DFT results

r²SCAN predicts that scheelite-type silver perrhenate has a net moment of 0.0 μB per atom.
PBEsol predicts that potassium diiodoargentate (I4/mcm) has a net moment of 0.0 μB per atom.
r²SCAN predicts that HgCuBa2 (R3m) has a net moment of 0.0 μB per atom.
r²SCAN+rVV10 predicts that Be2B3 (R-3m) has a net moment of 0.0 μB per atom.
r²SCAN+rVV10 predicts that BiCa4Br5 (P2/m) has a net moment of 0.0 μB per atom.
HSE06 gives Mg2Li2O3 (P-3m1) a net moment of 0.0 μB per atom.
r²SCAN+rVV10 gives Sr2SnSe3 (Imm2) a net moment of 0.0 μB per atom.
r²SCAN+rVV10 gives K4TeS2 (R-3m) a net moment of 0.0 μB per atom.
r²SCAN gives CuAsF7 (Imma) a net moment of 0.0 μB per atom.
HSE06 predicts that NbGaSr2O6 (I4/m) has a net moment of 0.0 μB per atom.
r²SCAN+rVV10 gives TlCa2BiS4 (Cmmm) a net moment of 0.0 μB per atom.
r²SCAN predicts that Cd2CaAs2 (P-3m1) has a net moment of 0.0 μB per atom.
r²SCAN+rVV10 gives ThBiY2O4 (P4/mmm) a net moment of 0.0 μB per atom.
r²SCAN+rVV10 predicts that PrLi2Br3 (R3m) (remark: 4f moments left out) has a net moment of 0.0 μB per atom.
r²SCAN+rVV10 predicts that Cd2LaTlSe4 (P-3m1) has a net moment of 0.0 μB per atom.
r²SCAN+rVV10 predicts that AlSCl (Pmn2_1) has a net moment of 0.0 μB per atom.
PBE0 gives potassium hexafluorostannate(IV) (P-31c) a net moment of 0.0 μB per atom.
r²SCAN gives C15 Zn2Hf (Fd-3m) a net moment of 0.4 μB per atom.
PBE predicts that NaPb2Sn (P4/mmm) has a net moment of 0.0 μB per atom.
r²SCAN+rVV10 predicts that potassium tribromide (Pbca) has a net moment of 0.0 μB per atom.
r²SCAN+rVV10 gives SbOBr (P21) a net moment of 0.0 μB per atom.
r²SCAN predicts that arsenic trihydride (R3m) has a net moment of 0.0 μB per atom.
r²SCAN predicts that PtLaP (P6_3/mmc) has a net moment of 0.0 μB per atom.
r²SCAN+rVV10 gives Pb2RbCsBr6 (I-42m) a net moment of 0.0 μB per atom.
HSE06 gives Ti2BiTlO6 (R3m) a net moment of 0.0 μB per atom.
r²SCAN gives SrLiP (P4/nmm) a net moment of 0.0 μB per atom.
r²SCAN+rVV10 gives BaMnSn (P4/nmm) a net moment of 0.0 μB per atom.
PBEsol gives Cs3SbSe3 (P2_13) a net moment of 0.0 μB per atom.
r²SCAN+rVV10 gives PdBaRa (P2_13) a net moment of 0.0 μB per atom.
r²SCAN+D4 gives HgBrF (Pmmn) a net moment of 0.0 μB per atom.
r²SCAN+rVV10 predicts that IrLa2I (P-3m1) has a net moment of 0.0 μB per atom.
r²SCAN gives α-zirconium monosilicide a net moment of 0.0 μB per atom.